Within r²SCAN+rVV10, a loss peak (mostly the bend of OH bonded to Hf and Si) in the infrared difference spectrum (after less before, reacting groups only, field normal to the surface, 20 cm-1 line width) of the step O-HfBr3* + H2O → O-HfBr2(OH)* + HBr (earlier: HfBr4 binds at O-H and loses Br as HBr) on SiO2(101) (α-cristobalite, 4.9 single silanols/nm²) (1.6 nm² cell) (remark: such values missed their lab check in r2SCAN+rVV10; the product may have lower forms) is found to have a harmonic wavenumber of 1151 cm-1.